r²SCAN predicts that the (11-20) rhombohedral In4AlN3P2 surface (R3m) (slab thickness = 3.7 Å) has an electron affinity of 3.60 eV.